DFT results

Pd$_{20}$Te$_{7}$(11$\bar{2}$0) (R$\bar{3}$)/La$_{2}$O$_{3}$(0001) (P$\bar{3}$m1) Schottky contact
functional: r2SCAN+rVV10 with HSE06 band edges
remark: this method failed a lab check: a barrier's change between two metals on one substrate
electron barrier: 2.70 eV
hole barrier: 2.57 eV

SnS$_{2}$ monolayer covered by ZrO$_{2}$(101) (P4$_{2}$/nmc)
functional: r2SCAN+rVV10
remark: this method missed its lab check
electronic permittivity of the film along the normal: 5.11

LuVO$_{4}$(100) (I4$_{1}$/amd) covered by TiW(110) (Fd$\bar{3}$m) [bcc (110)]
functional: r2SCAN+rVV10
shortest distance across: 1.93 Å
interface dipole: -0.22 eV

La2Sn5 on Ge(110)
functional: r2SCAN meta-GGA
interface energy: 0.17 J/m²